Computed values

1. BaSrYNbO6 (No. 2): r²SCAN rate of change of the band gap with pressure 20.0 meV/GPa, computed volume deformation potential of the band gap aV -2.90 eV, computed direct-gap volume deformation potential aV -3.01 eV, hydrostatic bulk modulus 145 GPa
2. V3Cr2 (I4/mmm): r²SCAN Fermi-level DOS projected onto V 3d orbitals (per eV per V atom) 0.90, Fermi-level DOS projected onto Cr 3d orbitals (per eV per Cr atom) 0.68
3. HfTa2P (Cmcm): r²SCAN mean imaginary part of the interband dielectric function from 800 to 2500 nm 31
4. Ca2PdSi (calcium palladium silicide) (No. 160): HSE06 computed band gap 0.0 eV